First-principles data

| Crystal | Symmetry | System | Functional | Remark | E_f [eV] |
|---|---|---|---|---|---|
| Al3O6Sc | Cm, No. 8 | neutral oxygen vacancy (next to 1 Al and 2 Sc), 30-atom supercell, elemental reference states | WC | doubtful: it includes the strain energy of another functional's geometry | 6.6 |
| pyrite-type iridium ditelluride | - | neutral tellurium on the iridium site, in the tellurium-rich limit, using a cell of 24 atoms | DFT-PBE | - | 2.3 |
| BiSb3SeTe5 | Cm, No. 8 | neutral antimony vacancy (site 3 of 3), 30-atom supercell, elemental reference states | PBE+D3(BJ) | - | 2.0 |
| MgO6Zn5 | P3m1, No. 156 | neutral oxygen vacancy (site 1 of 6), 36-atom supercell, elemental reference states | DFT-PBEsol | - | 3.9 |
| ordered InP0.5As0.25Sb0.25 | R3m, No. 160 | neutral phosphorus vacancy (site 2 of 2), 32-atom supercell, elemental reference states | DFT-r2SCAN | doubtful: it includes the strain energy of another functional's geometry | 2.7 |
| FeLi6N4Ni | I222, No. 23 | neutral lithium vacancy (next to 4 N), 24-atom supercell, elemental reference states | MACE-MPA-0 (machine-learned potential) | - | 0.7 |
| ordered Hf0.5Zr0.5S2 | P-3m1, No. 164 | neutral interstitial sulfur, 36-atom supercell, elemental reference states | PBE+D3(BJ) | - | 1.2 |
| C2CrMo3N2 | P-6m2, No. 187 | neutral nitrogen on the carbon site, 32-atom supercell, elemental reference states | PET-OMat-S (machine-learned potential) | - | -1.0 |
| Ba2TiSnO6 | Amm2 | neutral O vacancy (next to 1 Sn and 1 Ti), 40-atom cell, from the pure elements | DFT-PBEsol | - | 4.3 |
| Al5InN6 | R3, No. 146 | neutral aluminum vacancy (site 1 of 3), 24-atom supercell, elemental reference states | DFT-r2SCAN | - | 9.1 |
| ordered In0.5Ga0.5S | P-6m2, No. 187 | neutral gallium on the indium site, 32-atom supercell, elemental reference states | DFT (LDA) | doubtful: it includes the strain energy of another functional's geometry | -0.2 |
| ordered Ge1.5Si1.5N4 | P-6, No. 174 | neutral silicon on the germanium site, 28-atom supercell, elemental reference states | DFT-PBE | - | -2.4 |
| Co3NiSi8 | Pm-3m | neutral Ni-on-Si antisite, 24-atom cell, from the pure elements | rSCAN | doubtful: it includes the strain energy of another functional's geometry | 1.2 |
| Cr2Ge6Mo | C222, No. 21 | neutral germanium vacancy (next to 2 Cr, 5 Ge and 3 Mo), 36-atom supercell, elemental reference states | MACE-MPA-0+D3(BJ) (machine-learned potential) | - | 0.5 |
| Ge6Sc5Ta5 | Pm, No. 6 | neutral scandium vacancy (site 4 of 4), 32-atom supercell, elemental reference states | DFT-PBE | - | 2.6 |
| In3As2Sb | P3m1 | neutral Sb vacancy, 24-atom cell, from the pure elements | DFT-r2SCAN | doubtful: it includes the strain energy of another functional's geometry | 2.1 |
| NbS2Se2W | P-6m2, No. 187 | neutral niobium on the tungsten site, 24-atom supercell, elemental reference states | PBE+D3(BJ) | - | -1.0 |
| orthorhombic CuO2Sr | - | neutral oxygen vacancy (6-fold site), 32-atom supercell, elemental reference states | SevenNet-0 (machine-learned potential) | - | 3.6 |
| ordered AlSb0.5P0.5 | P-4m2, No. 115 | neutral antimony vacancy, 32-atom supercell, elemental reference states | revTPSS | doubtful: it includes the strain energy of another functional's geometry | 2.5 |
| CaMnSi | P4/nmm, No. 129 | neutral calcium vacancy, 24-atom supercell, elemental reference states | PET-OMat-S (machine-learned potential) | doubtful: it relaxed to a cell whose proportions differ from the given one's by over 8% | 2.1 |
| Ga2S2Te | I41md, No. 109 | neutral interstitial gallium, 30-atom supercell, elemental reference states | DFT-PBE | doubtful: it includes the strain energy of another functional's geometry | 2.1 |
| Al6Co2IrNi3 | I4/mmm, No. 139 | neutral aluminum vacancy (14-fold site), 24-atom supercell, elemental reference states | DFT-PBE | - | 2.6 |
| tetragonal tungsten silicide | - | neutral tungsten vacancy, in-plane strain: -0.5% biaxial, plane: (001), cell size: 27 atoms, μ_W at the W-rich limit | DFT-PBEsol | - | 3.3 |
| ordered Sn0.5Si0.5HfO4 | Imm2, No. 44 | neutral hafnium vacancy (site 2 of 2), 24-atom supercell, elemental reference states | MACE-MPA-0 (machine-learned potential) | - | 15.9 |
| In2GaAlO6 | P-6m2 | neutral O vacancy (next to 1 Ga and 3 In), 30-atom cell, from the pure elements | MACE-MPA-0 (machine-learned potential) | - | 4.8 |
| CGe7 | P3m1, No. 156 | neutral germanium vacancy (site 3 of 7), in the carbon-rich limit, using a cell of 32 atoms | PET-OMat-S (machine-learned potential) | - | 2.2 |
| CoNiSi2Ta2 | R3m, No. 160 | neutral cobalt on the nickel site, 24-atom supercell, elemental reference states | DFT-PBE | doubtful: it includes the strain energy of another functional's geometry | -0.8 |
| NiSi2Ti | P4/mmm, No. 123 | neutral nickel on the silicon site, 32-atom supercell, elemental reference states | PET-OMat-S (machine-learned potential) | - | -0.8 |
| GeNiRuSi | P21, No. 4 | neutral silicon on the ruthenium site, 32-atom supercell, elemental reference states | DFT-r2SCAN | - | 3.6 |
| Ge2IrNi3Si2 | I4mm, No. 107 | neutral iridium on the nickel site (next to 4 Ge and 2 Si), 32-atom supercell, elemental reference states | DFT-r2SCAN | doubtful: it includes the strain energy of another functional's geometry | -0.2 |
| M'-yttrium orthotantalate | - | neutral oxygen vacancy (4-fold site), 24-atom supercell, elemental reference states | SevenNet-0 (machine-learned potential) | - | 6.8 |
| ordered Hf0.5Ti0.5O2 | P-421m, No. 113 | neutral interstitial oxygen, 24-atom supercell, elemental reference states | MACE-MPA-0 (machine-learned potential) | - | 1.4 |